Computed values

When the (311) surface of Cu3Au-type MnPt3 (4.7 Å film) is calculated with DFT (PBEsol), the electronic DOS in a window of about ±0.2 eV centered on the Fermi energy is 1.146 states/eV per atom and the DOS spin polarization near EF is 25.84 %.

We ran HSE06 hybrid DFT on Pt2Au (P-3m1) and found that its electronic DOS in a window of about ±0.2 eV centered on the Fermi energy is 0.852 states/eV per atom and its Fermi-surface average of vF is 5.591 10⁵ m/s.

We ran r2SCAN meta-GGA on a thin film exposing the (010) face of Sc6Au5Ag (about 7 Å thick ({110} on the underlying cubic axes)) and found that its electronic DOS in a window of about ±0.2 eV centered on the Fermi energy is 0.975 states/eV per atom.

We ran r2SCAN meta-GGA on the (111) surface of La6In2N (Fm-3m) (17.5 Å film) and found that its electronic DOS in a window of about ±0.2 eV centered on the Fermi energy is 0.970 states/eV per atom.

When the (110) surface of Pd7Al3 (C2/m) (7.7 Å film) is calculated with DFT (PBEsol), the electronic DOS in a window of about ±0.2 eV centered on the Fermi energy is 0.358 states/eV per atom.

We ran HSE06 hybrid DFT on Sc5BiTe4 (Immm) and found that its electronic DOS in a window of about ±0.2 eV centered on the Fermi energy is 0.539 states/eV per atom.

When a sheet of Hf3S4Te2 (C2/m) (1 layer) is calculated with r2SCAN+D3(BJ), the electronic DOS in a window of about ±0.2 eV centered on the Fermi energy is 0.135 states/eV per atom.

We ran r2SCAN+rVV10 on Cr5Fe3 (Cmmm) and found that its electronic DOS in a window of about ±0.2 eV centered on the Fermi energy is 0.629 states/eV per atom, its DOS spin polarization near EF is 17.27 % and its largest local magnetic moment (spin contribution) is 2.681 Bohr magnetons.

When a thin film exposing the (0001) face of TiZn3 (about 8 Å thick) is calculated with DFT (PBEsol), the electronic DOS in a window of about ±0.2 eV centered on the Fermi energy is 0.875 states/eV per atom.

When the (001) surface of Ti2Co7 (Fmmm) (5.8 Å film) is calculated with r2SCAN meta-GGA (remark: doubtful), the electronic DOS in a window of about ±0.2 eV centered on the Fermi energy is 1.187 states/eV per atom, the DOS spin polarization near EF is -50.82 % and the largest local magnetic moment (spin contribution) is 1.881 Bohr magnetons.

When the (001) surface of MgZrRh (Pnma) (8.2 Å film) is calculated with DFT (PBEsol), the electronic DOS in a window of about ±0.2 eV centered on the Fermi energy is 0.781 states/eV per atom.

When the (110) surface of HoAu2In (Fm-3m) (4.9 Å film) is calculated with r2SCAN meta-GGA (remark: doubtful: the cells may be in different spin or electronic states, so their differences needn't come from the stated change), the electronic DOS in a window of about ±0.2 eV centered on the Fermi energy is 0.982 states/eV per atom, the DOS spin polarization near EF is -59.20 % and the largest local magnetic moment (spin contribution) is 3.497 Bohr magnetons.